DFT results

Task: estimate the r2SCAN meta-GGA result for the Sc adatom on the Al/Sc-terminated L1_2-Al₃Sc(211) surface (ideal cut, lowest-energy termination) (remark: this method missed its lab check on pure metals' adatoms; uses lower magnetic states in which it wasn't relaxed).
Answer: diffusion barrier E_m along [011̄] 0.18 eV and activation energy for diffusion along [011̄] (formation + migration), stoichiometric crystal at 300 °C 1.57 eV